Computed values

According to PBE0-D3(BJ), gaseous ScCl3(PH3) has a Sc-Cl distance (centre to ligand) of 2.291 Å, a Sc-P distance (centre to ligand) of 2.719 Å, an intrinsic atomic orbital charge on the central Sc of 1.17 e and a Bader charge on the central Sc of 1.96 e. At the ωB97X-D3(BJ) level, the transition state for the gas-phase ligand-exchange reaction ScCl3 + SiH2I2 → ScCl2I + SiH2ClI (singlet path) shows a Sc-Cl distance (breaking bond) of 2.44 Å, a Sc-Cl Mayer bond order (breaking bond) of 0.60, a Si-I distance (breaking bond) of 2.78 Å, a Si-I Mayer bond order (breaking bond) of 0.59, a Sc-I distance (forming bond) of 2.73 Å and a Sc-I Mayer bond order (forming bond) of 0.72. According to PBE0-D3(BJ), gaseous ScCl3(PMe3) has a Sc-Cl distance (centre to ligand) of 2.304 Å, a Sc-P distance (centre to ligand) of 2.647 Å, an intrinsic atomic orbital charge on the central Sc of 1.15 e and a Bader charge on the central Sc of 1.95 e. According to ωB97X-D3(BJ), gaseous ScCl2(SH)⁺ (doublet, cation of: dichloro(sulfanyl)scandium) has a Sc-Cl distance (center to ligand) of 2.207 Å, a Sc-S distance of 2.612 Å, a Cl-Sc-Cl angle of 119 degrees, a smallest Cl-Sc-S angle of 97 degrees and a largest Cl-Sc-S angle of 99 degrees. According to ωB97X-D3(BJ), the pre-reactive complex of the abstraction ScCl3 + CH3 → ScCl2 + CH3Cl in the gas phase (doublet) has a Sc-Cl distance (bond that the reaction breaks) of 2.28 Å, a Sc-Cl Mayer bond order (bond that the reaction breaks) of 1.06, a C-Cl distance (bond that the reaction forms) of 3.58 Å and a C-Cl Mayer bond order (bond that the reaction forms) of 0.00. According to ωB97X-D3(BJ), the reactant complex of the gas-phase insertion ScCl3 + SiCl2 → Sc(SiCl3)Cl2 (singlet) has a Sc-Cl distance (bond that the reaction breaks) of 2.44 Å, a Sc-Cl Mayer bond order (bond that the reaction breaks) of 0.59, a Sc-Si distance (bond that the reaction forms) of 3.33 Å, a Sc-Si Mayer bond order (bond that the reaction forms) of 0.04, a Si-Cl distance (bond that the reaction forms) of 2.35 Å and a Si-Cl Mayer bond order (bond that the reaction forms) of 0.65. According to ωB97X-D3(BJ), the prereactive complex in the gas-phase abstraction reaction of H atoms with ScCl3 forming ScCl2 and HCl (doublet) has a Sc-Cl distance (bond that the reaction breaks) of 2.35 Å, a Sc-Cl Mayer bond order (bond that the reaction breaks) of 0.85, a H-Cl distance (bond that the reaction forms) of 1.93 Å and a H-Cl Mayer bond order (bond that the reaction forms) of 0.26. According to ωB97X-D3(BJ), gaseous ScCl2(OMe)⁺ (doublet, cation of: dichloro(methoxo)scandium) has a Sc-Cl distance (center to ligand) of 2.212 Å, a Sc-O distance of 2.089 Å, a Cl-Sc-Cl angle of 121 degrees, a smallest Cl-Sc-O angle of 105 degrees and a largest Cl-Sc-O angle of 107 degrees. At the ωB97X-D3(BJ) level, the product complex of the gas-phase silylation ScCp2Cl + SiH4 → Sc(SiH3)Cp2 + HCl (singlet) shows a Sc-Cl distance (bond that the reaction breaks) of 2.78 Å, a Sc-Cl Mayer bond order (bond that the reaction breaks) of 0.39, a H-Si distance (bond that the reaction breaks) of 2.39 Å, a H-Si Mayer bond order (bond that the reaction breaks) of 0.06, a Sc-Si distance (bond that the reaction forms) of 2.71 Å and a Sc-Si Mayer bond order (bond that the reaction forms) of 0.81. At the ωB97X-D3(BJ) level, gaseous ScCl2(NCO)⁻ (doublet, anion of: dichloro(isocyanato)scandium) shows a Sc-Cl distance (center to ligand) of 2.395 Å, a Sc-N distance of 2.103 Å, a Cl-Sc-Cl angle of 122 degrees and a Cl-Sc-N angle of 119 degrees. According to ωB97X-D3(BJ), the reactant complex (RC) of the silylation ScCl3(g) + SiH4(g) → Sc(SiH3)Cl2(g) + HCl(g) (singlet) has a Sc-Cl distance (bond that the reaction breaks) of 2.27 Å, a Sc-Cl Mayer bond order (bond that the reaction breaks) of 1.09, a H-Si distance (bond that the reaction breaks) of 1.52 Å, a H-Si Mayer bond order (bond that the reaction breaks) of 0.72, a Sc-Si distance (bond that the reaction forms) of 3.12 Å and a Sc-Si Mayer bond order (bond that the reaction forms) of 0.20. At the ωB97X-D3(BJ) level, the gas-phase silylation reaction ScCl3 + SiH4 → Sc(SiH3)Cl2 + HCl shows a Sc-Cl distance (reacting bond in the first reactant) of 2.27 Å, a Sc-Cl Mayer bond order (reacting bond in the first reactant) of 1.09, a Hirshfeld charge on the Sc in the first reactant of 0.70 e, a H-Si distance (reacting bond in the second reactant) of 1.48 Å and a H-Si Mayer bond order (reacting bond in the second reactant) of 0.96. At the ωB97X-D3(BJ) level, gas-phase ligand exchange between ScCl3 and SiH2Cl2 to form ScHCl2 and SiHCl3 shows a Sc-Cl distance (reacting bond in the first reactant) of 2.27 Å, a Sc-Cl Mayer bond order (reacting bond in the first reactant) of 1.09, a Hirshfeld charge on the Sc in the first reactant of 0.70 e, a Si-H distance (reacting bond in the second reactant) of 1.47 Å, a Si-H Mayer bond order (reacting bond in the second reactant) of 0.94 and a Hirshfeld charge on the Si in the second reactant of 0.35 e. At the ωB97X-D3(BJ) level, the product complex for the gas-phase ligand-exchange reaction ScCl3 + AlI3 → ScCl2I + AlClI2 (singlet) shows a Sc-Cl distance (bond that the reaction breaks) of 2.45 Å, a Sc-Cl Mayer bond order (bond that the reaction breaks) of 0.63, a Al-I distance (bond that the reaction breaks) of 4.88 Å, a Al-I Mayer bond order (bond that the reaction breaks) of 0.00, a Sc-I distance (bond that the reaction forms) of 2.60 Å and a Sc-I Mayer bond order (bond that the reaction forms) of 1.21. According to ωB97X-D3(BJ), the gas-phase silylation reaction ScCl3 + SiH2Cl2 → Sc(SiHCl2)Cl2 + HCl has a Sc-Cl distance (reacting bond in the first reactant) of 2.27 Å, a Sc-Cl Mayer bond order (reacting bond in the first reactant) of 1.09, a Hirshfeld charge on the Sc in the first reactant of 0.70 e, a H-Si distance (reacting bond in the second reactant) of 1.47 Å and a H-Si Mayer bond order (reacting bond in the second reactant) of 0.94. According to ωB97X-D3(BJ), gas-phase ligand exchange between ScCl3 and Al(CH3)3 to form Sc(CH3)Cl2 and Al(CH3)2Cl has a Sc-Cl distance (reacting bond in the first reactant) of 2.27 Å, a Sc-Cl Mayer bond order (reacting bond in the first reactant) of 1.09, a Hirshfeld charge on the Sc in the first reactant of 0.70 e, a Al-C distance (reacting bond in the second reactant) of 1.96 Å, a Al-C Mayer bond order (reacting bond in the second reactant) of 1.05 and a Hirshfeld charge on the Al in the second reactant of 0.59 e.